Simulation summary

a CsCl-type RuAl bicrystal with Ni-for-Al substitution at its Σ5 (310)[001] symmetric tilt boundary (boundary loaded with 3.55 solute atoms per nm²) was studied in r2SCAN (remark: the functionals differ on the solute's moment), where its magnetic moment of the Ni solute equals 0.33 μB.
the fcc Rh Σ11 (113)[1-10] symmetric tilt GB with Ni at the boundary (substitutional (Rh replaced), solute loading 1.19 atoms per nm²) was studied in r2SCAN (remark: the functionals differ on the solute's moment), where its magnetic moment of the Ni solute equals 0.84 μB.